Calculated properties

r²SCAN+rVV10 gives monoclinic Ti2La2O7 a heat of formation of -3.70 eV atom⁻¹.
r2SCAN predicts that orthorhombic CoHoGe (Pnma) has a ρ of 9.47 g/cm^3, a ΔE vs. competing phases of 10 meV/atom and an electronic DOS g(E_F) of 0.84 per eV per atom.
HSE06 gives 1:2 ordered perovskite Ta2CaBa3O9 a net magnetic moment μ of 0.00 μB per atom.
r2SCAN gives rhombohedral PbPt8Pr3 (R3m) a heat of formation of -0.95 eV atom⁻¹.
r²SCAN+rVV10 gives cubic AuLi2Ge (F-43m) (face: (1 1 0)) a (110) surface energy (lowest-energy termination) of 0.91 J m⁻² and a WF of the (110) termination with the lowest surface energy of 3.96 eV.
r2SCAN gives Cr2NbO6 (P42/mnm) a net magnetic moment μ of 0.56 μB per atom.
PBEsol gives a (211)-oriented cubic AlTi6Sb surface (Pm-3) an electron work function of 3.79 eV.
r2SCAN gives a (0001)-oriented hexagonal Hf3AlN2 surface (P6_3/mmc) a surface energy of 2.28 J m⁻².
r2SCAN gives a (023)-oriented orthorhombic Sc4TeS2 surface (Cmcm) an electron work function of 3.09 eV.
r²SCAN+rVV10 predicts that tetragonal Ga2BiS4 (P4/nnc) has a hole polaron level above the VBM of 0.94 eV and an E_ST(h⁺) of 0.31 eV.
r2SCAN gives monoclinic In16As16O (Pm) (spin polarisation off) a ρ of 5.48 g/cm^3 and a cohesive energy of the solid of 3.04 eV atom⁻¹.
r²SCAN+U gives Mn16TeO31 (Cm) (remark: the magnetic order is undecided) a net magnetic moment μ of 1.12 μB per atom.
r2SCAN predicts that tetragonal Ag2BaGeTe4 (I-42m) has a ρ of 5.92 g/cm^3, a ΔE vs. competing phases of 16 meV/atom, a cohesive energy of the solid of 3.20 eV atom⁻¹ and an electronic DOS g(E_F) of 0.03 per eV per atom.
a search for surface states (r²SCAN+rVV10) gives Cu2InGaTe2Se2 (C2) (remark: may differ on a face or cut of like energy) a calculated in-gap extent of unoccupied surface states below the bulk CBM of 0.00 eV, a calculated intrusion of filled surface bands into the bulk gap of 0.00 eV and a calculated total extent of surface states into the band gap of 0.00 eV.
r2SCAN predicts that La4ON3 (Cmmm) has a bulk modulus B of 133 GPa.
r2SCAN predicts that orthorhombic AlZr4N2 (Cmcm) has a ρ of 6.29 g/cm^3, a ΔE vs. competing phases of 53 meV/atom, a cohesive energy of the solid of 6.42 eV atom⁻¹ and an electronic DOS g(E_F) of 0.37 per eV per atom.